First-principles data

[HSE06 hybrid DFT] V_N near the SiO2/GaN interface on the polar faces of GaN, 0.7 Å into the GaN from interface 2, the N face, (000-1), of GaN against SiO2, at a site bonded to 3 Ga + 1 Si (remark: one site in one model; a metastable level; the defect moves or rebonds away from this site; includes a wider rearrangement of the stack; this method missed its lab check): thermodynamic charge-state transition energy (+3/+2) from the valence band top of GaN = 2.23 eV, (+3/+2) charge transition level below the CBM of GaN = 0.98 eV, (+3/+2) charge transition level above the a-SiO2 VBM = 3.29 eV, depth of the (+3/+2) defect level below the conduction band edge of amorphous SiO2 = 4.18 eV
[TASK] (V_N + 2H) defect near the interface of Si3N4 on the polar surfaces of GaN, 6.0 Å into the GaN from interface 2, the N face, (000-1), of GaN against Si3N4 (remark: one site in one model; its depth differs with its charge; the same calculation in HSE06 missed its lab check): thermodynamic charge-state transition energy (+3/+1) from the valence band top of GaN = 1.30 eV